The etch step (*Si)GeBr3 + Br(g) → *Si• + GeBr4(g) (Br• breaking the last Ge-Si back bond, from the Ge side) on mono-H-terminated Si(111), one H per top-layer Si (1.15 nm² cell) was studied in r2SCAN+rVV10 (remark: this method missed its lab check on barriers; a barrierless path may exist; semilocal DFT tends to lower or remove radicals' barriers; the saddle covers only a later part of the step; the saddle covers only part of the step), where its reverse barrier (from the adsorbed products) equals 0.74 eV.

MoOCl4 on clean NiAl(110) (coverage 1.08 per nm², reacted: split into MoOCl3 (on Al and Ni) and Cl (on Al and Ni), 1 Mo-Cl bond opened) was studied in vdW-DF2 (remark: the same calculation in r2SCAN+rVV10 missed its lab check; other products may be lower), where its reactive adsorption energy from the gas (negative if exothermic) equals -2.38 eV.

Vacancy-assisted molybdenum migration in niobium nitride [P-6m2] (on Nb's site, paired with a vacancy of Nb) was studied in r²SCAN (remark: not checked against measurements; activation energies built on it missed their lab check), where its migration barrier (along [001]) equals 3.26 eV, its upper bound on the migration barrier (in all three dimensions) equals 3.54 eV and its top of the highest hop in which the guest moves (above the lowest guest-vacancy pair) equals 1.87 eV.

the reaction Ir(acac)* → Ir* + acac* on Al/Ir-terminated IrAl(110) (acac: acetylacetonate) was studied in harmonic transition-state theory on RPBE//rev-vdW-DF2 (remark: the saddle is mainly another motion than the bond's breaking), where its log10 of the forward rate constant in s⁻¹ (200 °C) equals 2.2, its log10 of the forward rate constant in s⁻¹ (300 °C) equals 4.1, its log10 of the forward rate constant in s⁻¹ (400 °C) equals 5.4 and its log10 of the backward rate constant in s⁻¹ (300 °C, per site at unit coverages) equals 5.4.

Within LDA, tetragonal (P42/nmc) Hf0.5Zr0.5O2 with Y on 6.25% of the cation sites and compensating vacancies on 1.56% of the O sites (clamped to the polar phase's (111) plane at +2% biaxial strain, in its own lowest orientation, one quasi-random Hf15Zr15Y2O63 cell) (remark: not checked against measurements; the tetragonal cell is distorted, and is tetragonal only on average) is found to have a mean optical permittivity of 5.25.

the gas-phase reaction ZrCl(OH)3 → Zr(OH)3 + Cl was studied in a collision-limit estimate on PBE0-D3(BJ) (remark: not checked against measurements), where its log10 of an upper bound on the high-pressure rate constant in s⁻¹ (200 °C) equals -38.2, its log10 of an upper bound on the high-pressure rate constant in s⁻¹ (300 °C) equals -28.8 and its log10 of an upper bound on the high-pressure rate constant in s⁻¹ (400 °C) equals -22.2.

the gas-phase reaction SiEt(NMe2)3 → SiH(NMe2)3 + C2H4 was studied in PBE0-D3(BJ) (remark: not checked against measurements), where its activation enthalpy at 298 K (one step) equals 351.8 kJ/mol and its activation entropy at 298 K and 1 bar (one step) equals -29 J/(mol K).

Br in place of one Nb atom 0.7 Å below the Si-terminated NbSi2(10-12) surface (Br relaxes off the site) was studied in r2SCAN+rVV10 on rescaled rev-vdW-DF2 geometries (remark: the same calculation in rev-vdW-DF2 missed its lab check on pure metals; a host atom moved far off its site), where its substitution energy (Br taken from gaseous HBr minus ½ H2, Nb returned to solid Nb) equals 0.81 eV.

A Zn atom (neighbours O at 1.98, 1.99 and 2.23 Å; H at 1.65 Å; nearest metal Ga at 3.10 Å; 1.65 Å from the defect) at interstitial H (charge -1; as H on metal; nearest metals Zn at 1.6 Å, In at 2.0 Å, In at 3.3 Å, Ga at 3.4 Å and In at 3.6 Å) in a-InGaZnO (In:Ga:Zn = 2:2:1) was studied in LAK on r2SCAN geometries (remark: such values missed their lab check; a learned potential made the glass; usually not the lowest form at this charge; includes a lasting rearrangement of the glass; the sign means little, as η is near 1), where its quadrupole coupling C_Q of ⁶⁷Zn equals 16.6 MHz and its field-gradient asymmetry η equals 0.99.

Within r²SCAN, H interstitial in a stack of amorphous ZrO2 between two TiN(001) electrodes with 5.2 more O per nm² (8.1 Å from the electrode's outer plane at interface 1, in the amorphous ZrO2, 8.6×10¹³ per cm²) (remark: one site in one model; includes a wider rearrangement of the stack; only one void was searched; not checked against measurements) is found to have a formation energy at the electrode's Fermi level (against H2 molecules) of 0.02 eV.

The oxygen interstitial in 4H-silicon carbide [P63mc] (4H polytype, charge +1, spin 1/2, about Cs symmetry, nucleus: O with 1 C at 1.39 Å and 2 Si at 1.76 Å, part of the defect, 1.39 Å from the atom with the most spin) was studied in HSE06, where its isotropic ¹⁷O hyperfine coupling a equals -3.44 MHz, its axial ¹⁷O hyperfine coupling b (A∥ = a + 2b) equals -10.1 MHz, its quadrupole coupling eQVzz/h of ¹⁷O equals 9.99 MHz, its field-gradient asymmetry η equals 0.31, its net spin on the atom (in its Voronoi cell) equals 0.054 electrons and its net p spin on the atom (in its PAW sphere) equals 0.032 electrons.

Within r2SCAN-D4//ωB97X-D3(BJ), gaseous ZrMe4 (name: tetramethylzirconium) (remark: not checked against measurements) is found to have a vertical ionization energy of 8.83 eV, an adiabatic ionization energy of 8.34 eV, an adiabatic electron affinity of 0.03 eV and an anion vertical detachment energy of 0.61 eV.

Within rev-vdW-DF2//r2SCAN+rVV10, AlMe2Cl adsorbed on bare anatase TiO2(001) (coverage 0.78 per nm², intact) (remark: not checked against measurements; the real surface's reconstruction is left out; counts from the monomer, though the vapour can be largely dimers; at best metastable, as a reacted form is lower in r2SCAN+rVV10) is found to have an adsorption energy (negative if bound) of -2.54 eV.

the process CH3C(O)OOH + GeHF3 → CH3COOH + GeF3(OH) in the aqueous phase (undissociated molecules at 1 mol/L in pure water, no explicit solvent) was studied in LC-ωPBE-D3(BJ)/SMD//B3LYP-D4 (remark: checked against only a few measurements), where its Gibbs energy of reaction at 25 °C equals -355.4 kJ/mol.

Within unimolecular rate theory on CCSD(T)//PBE0-D3(BJ), gaseous Rh(CH2CHCHCH2)Cp (10 Pa in 100 Pa of N2) (remark: the same calculation in ωB97M-V missed its lab check on main-group rates; the fastest channel needs a change of spin, so may be far slower) is found to have a log10 of an upper bound on the total one-step unimolecular decomposition rate in s⁻¹ (100 °C) of -28.8, a log10 of an upper bound on the total one-step unimolecular decomposition rate in s⁻¹ (200 °C) of -18.4, a log10 of an upper bound on the total one-step unimolecular decomposition rate in s⁻¹ (300 °C) of -11.7, a log10 of an upper bound on the total one-step unimolecular decomposition rate in s⁻¹ (400 °C) of -6.9 and a temperature at which an upper bound on the total one-step unimolecular decomposition rate reaches 0.01 s⁻¹ of 550 °C.

Within B3LYP-D4/C-PCM, the second intermediate in the aqueous cleavage of the Si-Si bond of SiH2(OH)-SiH(SiH3)2 (a cluster model of silicon) by HF2⁻ (3 further explicit waters, etchant at 1 mol/L, associative path; at this point: with the bond broken and a new group on the center) is found to have a Si-Si distance (bond to the leaving group) of 4.060 Å, a Si-F distance (new bond) of 1.631 Å and an angle between the new bond and the bond to the leaving group of 165 degrees.

O diffusion into the Si-terminated Mo3Si(110) surface (1.5 O atoms/nm², from its most stable site on the surface to that up to 2.15 Å deep) was studied in BEEF-vdW + harmonic transition-state theory on rescaled rev-vdW-DF2 geometries and vibrations (remark: not checked against measurements), where its log10 of the rate constant in s⁻¹ (200 °C) equals -19.5, its log10 of the rate constant in s⁻¹ (300 °C) equals -13.9 and its log10 of the rate constant in s⁻¹ (400 °C) equals -9.9.

Within r2SCAN+rVV10, a free-standing (10-10) film of 3 cation layers cut from wurtzite (P63mc) GaN (bare) (remark: not checked against measurements) is found to have a polar displacement in the film's middle as a share of the bulk's (along the bulk's direction) of 108 %, a polar displacement of the cations relative to the anions in the film's middle (in-plane magnitude) of 0.692 Å and a polar displacement of the cations relative to the anions in the film's middle (out-of-plane magnitude) of 0.000 Å.

Within r2SCAN+rVV10, h-BN monolayer, free-standing, with a 21.8° tilt grain boundary of 5- and 7-membered rings with like-atom B-B bonds, and one Pd atom (where it lands from above) (remark: this method missed its lab check) is found to have a height above the sheet's mid-plane of 2.15 Å.

a free pair of neutral tin and lutetium atoms (lowest electronic state found, spin-unrestricted) was studied in scalar-relativistic r2SCAN, where its net number of unpaired spins (0.9 Å apart) equals 3, its net number of unpaired spins (1 Å apart) equals 3, its net number of unpaired spins (1.1 Å apart) equals 1, its net number of unpaired spins (1.2 Å apart) equals 1, its net number of unpaired spins (1.3 Å apart) equals 1 and its net number of unpaired spins (1.4 Å apart) equals 1.

Within r2SCAN+rVV10, the reaction [C4H7O]* + HfCl4 → Cl* + [C4H7O]HfCl3* at a full inhibitor layer of butanal (bound by butanal → C4H7O* + ½ H2; 6.1 per nm²), less one molecule per cell, on bare Co(0001) (1.47 nm² cell) (remark: not checked against measurements; the reference layer relaxed to a lower form) is found to have a reaction energy (from the separated reactants to the adsorbed products) of -1.18 eV.

Within r2SCAN+rVV10, polar o-ZrO2 co-doped with cation-site Nb (6.25%) and anion-site N (3.12%) (stress-free, one quasi-random Zr30Nb2O62N2 cell) is found to have a mean Bader charge of Nb of 2.78 e, a mean Bader charge of Zr of 2.68 e, a mean Bader charge of O of -1.34 e and a mean Bader charge of N of -1.57 e.

the reaction SiCl* + H* → HCl* + Si* on Ni/Si-terminated NiSi(111) was studied in harmonic transition-state theory on rev-vdW-DF2 (remark: this method missed its lab check on barriers), where its log10 of the forward rate constant in s⁻¹ (200 °C, per site at unit coverages) equals -4.2, its log10 of the forward rate constant in s⁻¹ (300 °C, per site at unit coverages) equals -1.2, its log10 of the forward rate constant in s⁻¹ (400 °C, per site at unit coverages) equals 0.9 and its log10 of the backward rate constant in s⁻¹ (300 °C, per site at unit coverages) equals 10.7.

Within r²SCAN, the carbon interstitial in β-gallium oxide [C2/m] (charge +4, Cs symmetry, local vibrational mode: the 4th highest of 4 found about its light atoms) (remark: further local modes may be missing; may lie within the host's longitudinal optical band) is found to have a share of the mode's kinetic energy (on the defect's C) of 0.71, a share of the mode's kinetic energy (on an O 1.29 Å from the defect's C, the higher in share of 2 such) of 0.08, a share of the mode's kinetic energy (on an O 1.30 Å from the defect's C) of 0.08 and a share of the mode's kinetic energy (on an O 1.29 Å from the defect's C, the lower in share of 2 such) of 0.06.